Crystal & Symmetry & System & Functional & Remark & Density of states within about 0.4 eV of the Fermi energy [states/eV per atom] & Strain energy [meV per atom] & ⟨σ$_∥$⟩ (tension positive) [GPa] \\
\hline
ZrNb$_3$Se$_8$ & R$\bar{3}$m, no. 166 & biaxially strained by -1.2% in the (0001) plane & GFN1-xTB (tight binding) & doubtful: it relaxed to a cell whose proportions differ from the given one's by over 8% & 1.033 & 0.681 & -0.766 \\